Task: estimate the PBEsol ΔSCF on r2SCAN+rVV10 geometries result for an F atom (bonded to P) of intact adsorbed PF5 on hydroxylated α-Al₂O₃ (0001) facet with bridge-bonded OH at a surface concentration of 15.3/nm² (coverage 0.73 × 10¹⁴ cm⁻²) (remark: its lab check passed, but had no case like this; at best metastable, as a reacted form is lower; a bond of the surface opens).
Answer: fluorine 1s ionisation energy referred to the adsorbate-free surface's vacuum level after calibration against a single measured line 690.85 eV